Computed values

crystal & symmetry & system & theory & remark & result \\
\hline
Cs5AgBr4 & I4/mmm, #139 & - & PBEsol+D3(BJ) & - & average electron effective mass 0.38 m₀ \\
Cr4Te3Se5 & R3 & - & PBEsol+DMFT & - & largest long-lived d-shell local moment in the paramagnetic state 3.472 μ_B; largest equal-time local magnetic moment of any d shell 3.685 μ_B \\
NbMoCuAl5 & Pmm2, #25 & - & PBEsol & - & ρ(300 K) 36.8 μΩ·cm \\
Ta3Nb3Pt2 & R32, #155 & - & r2SCAN & - & formation energy per atom -0.46 eV per atom \\
Mg3ZnSn2O8 & P-3m1 & - & PBEsol & doubtful & hole effective mass mh* harmonically averaged over directions 1.579 m₀ \\
HgCd2S2Te & P3m1, #156 & - & Stillinger-Weber (force field) & without LO-TO splitting & highest-frequency Γ mode without LO–TO splitting 361 1/cm \\
SrCu2GeSi & I4mm, #107 & - & PBEsol & - & elastic tensor component C33 153.1 GPa; elastic tensor component C44 57.07 GPa; direction-averaged Drude plasma frequency 5.855 eV; in-plane Drude plasma frequency 5.373 eV; unscreened plasma frequency along c 6.715 eV; product of resistivity and electron mean free path, averaged over directions 12.36 10⁻¹⁶ Ω m² \\
NbW3MoC5 & P3m1, #156 & - & PET-OMat-S (machine-learned potential) & - & formation energy per atom -0.20 eV per atom \\
Mn3Ga2Al & Cmmm, #65 & - & HSE06 & - & computed Eg 0.00 eV \\
AlNbO4 & I41md, #109 & applied [001]–[100] shear of +0.75% & HSE06 & without LO-TO splitting & highest-frequency Γ mode without LO–TO splitting 881 1/cm \\
VIr5 & P4/mmm, #123 & - & HSE06 & - & formation energy per atom -0.21 eV per atom \\
K2Ba2BiSb & P-4m2 & 2 + 2 superlattice & PBEsol & - & formation energy per atom -0.73 eV per atom \\
B3PAsSb & P3m1, #156 & -0.75% biaxial strain parallel to (0001) & MS-B86bl & - & E(ε) − E(0) 1.800 meV/atom; mean biaxial stress (tension positive) -2.577 GPa \\
HfTi3Sn2C6 & P3m1, #156 & - & HSE06 & doubtful: it includes the strain energy of another functional's geometry & formation energy per atom 0.08 eV per atom \\
GeSi3 & R3m, #160 & - & r2SCAN & - & min. optical phonon freq. at Γ (imag. as negative) 76.40 1/cm \\
HfSn2PtS8 & C2/m, #12 & +3% biaxial strain parallel to (100) & PBEsol & - & average volume per atom 22.9 Å^3/atom \\
Mg2Zn2S3Te & Amm2, #38 & pressurized to 1 GPa & PET-OMat-S (machine-learned potential) & without LO-TO splitting & highest-frequency Γ mode without LO–TO splitting 379 1/cm \\
Mg2ZnGa5 & Cmmm, #65 & - & r2SCAN & - & min. optical phonon freq. at Γ (imag. as negative) 28.16 1/cm \\
PdNiF6 & R-3, #148 & applied [0001]–[11-20] shear of +0.75% & HSE06 & - & average nearest-neighbor distance 1.916 Å; min. Pd–1NN distance 1.904 Å; longest Pd–X distance (X = first-shell neighbor) 1.906 Å \\
SnZnS2 & P63mc, #186 & - & rVV10 & - & elastic tensor component C13 20.31 GPa; elastic tensor component C33 63.85 GPa; elastic tensor component C44 10.11 GPa; isotropic Poisson ratio (VRH) 0.324 \\
NbMo2Si6 & C222 & -1% biaxial strain in the (001) plane & rMS-RPBEl & - & DOS near EF (about ±0.2 eV) 0.279 states/eV per atom \\
Ta2Se & P4/nmm, #129 & +1% biaxial strain parallel to (001) & LDA & - & DOS near EF (about ±0.2 eV) 0.541 states/eV per atom; E(ε) − E(0) 3.567 meV/atom; mean biaxial stress (tension positive) 3.656 GPa \\
CuBiHfS4 & Imma, #74 & - & PBEsol & - & bulk elastic modulus 76 GPa \\
MnGeF6 & P-1, #2 & - & HISS & - & average volume per atom 13.9 Å^3/atom \\
Zr2MoAu & Fm-3m, #225 & - & r2SCAN & - & DOS near EF (about ±0.2 eV) 0.765 states/eV per atom; average band velocity magnitude at EF 4.342 10⁵ m/s; direction-averaged Drude plasma frequency 4.875 eV; product of resistivity and electron mean free path, averaged over directions 9.905 10⁻¹⁶ Ω m² \\
Na2PtS2 & Immm, #71 & - & r2SCAN & - & average volume per atom 19.9 Å^3/atom \\
K2CrO2 & P-3m1, #164 & - & HSE06 & - & magnetic moment per atom 0.60 μB/atom \\
GaB3As3Sb & Cm & - & M11-L & - & DOS near EF (about ±0.2 eV) 0.044 states/eV per atom \\
Mg2ScZrAu2Ag2 & P-4m2, #115 & - & r2SCAN & - & DOS near EF (about ±0.2 eV) 0.552 states/eV per atom \\
Sc2SiGeS6 & R3, #146 & - & LDA & - & computed minimum direct energy gap 1.224 eV \\
Cd2HgZnSe4 & Cm, #8 & -0.8% biaxial strain parallel to (001) & r2SCAN & - & computed minimum direct energy gap 0.617 eV \\
YPdP & F-43m, #216 & - & HSE06 & - & average electron effective mass 0.41 m₀ \\